{"compound": "wolframite-type gallium tantalate", "system": "+2.4% biaxial strain parallel to (001)", "method": "PBEsol", "wavenumber of the lowest-lying optical phonon at the Brillouin zone centre (negative if imaginary) [cm⁻¹]": 106.6}
{"compound": "Mg2Hg2ZnSe5", "space_group": "R3m", "method": "r²SCAN+D4", "calculated minimum direct band gap [eV]": 0.717}
{"compound": "Rb2LiIrBr6", "space_group": "P-3m1", "system": "+1.2% biaxial strain in the (11-20) plane", "method": "r2SCAN", "calculated minimum direct band gap [eV]": 2.046}
{"compound": "ordered Mn2Ga0.5Al0.5", "space_group": "Cmmm", "method": "r2SCAN", "volume per atom [Å³ per atom]": 11.3}
{"compound": "ordered Ta0.5Nb0.5Pt5", "space_group": "C2/m", "method": "PBEsol", "volume per atom [Å³ per atom]": 15.3}
{"compound": "Sc3In3Al2N8", "space_group": "P2/m", "system": "uniaxial ε_[010] = -3%, ε_⊥ = 0", "method": "HSE06", "calculated band-gap energy [eV]": 3.10}
{"compound": "CdHg6Se5Te2", "space_group": "R3m", "system": "on the lattice of MgHg6Se5Te2", "method": "HSE06", "calculated band-gap energy [eV]": 0.00}
{"compound": "PdNi2InSb", "space_group": "P3m1", "system": "P = 7.5 GPa", "method": "HSE06", "volume per atom [Å³ per atom]": 15.5}
{"compound": "Al3GaAs2Sb2", "space_group": "C2", "method": "WC", "remark": "doubtful: it includes the strain energy of another functional's geometry", "ΔE_f [eV atom⁻¹]": -0.26}
{"compound": "beta-mercuric iodide", "system": "P = 1 GPa", "lab value": "HgI2 (β, Cmc21) at ambient pressure: band gap 2.39 eV", "method": "HSE06+D3", "calculated band-gap energy [eV]": 2.76}
{"compound": "Cu3Au-type NiPt3", "method": "PBEsol", "electronic density of states near the Fermi level (within about 0.2 eV) [states/eV per atom]": 1.590, "mean Fermi speed [10⁵ m/s]": 3.104, "spin polarisation of the electronic states near the Fermi level [%]": -39.47, "highest spin magnetic moment among all atomic sites [μB]": 0.608}
{"compound": "Ti4CuGa", "space_group": "I422", "method": "PBEsol", "bulk elastic modulus [GPa]": 130}
{"compound": "YLu2TaO7", "space_group": "Cmcm", "method": "HSE06", "orientationally averaged effective hole mass (harmonic average) [m_e]": 1.456}
{"compound": "AuCu4", "space_group": "I4/m", "method": "HISS", "calculated band-gap energy [eV]": 0.00}
{"compound": "BaLaTe2", "space_group": "R-3m", "system": "+1% biaxial strain parallel to (0001)", "method": "HSEsol+SOC", "calculated band-gap energy [eV]": 0.00}
{"compound": "Rb5AgO2Te", "space_group": "P4/mmm", "method": "r²SCAN+D4", "remark": "doubtful", "effective mass of electrons [m_e]": 0.60}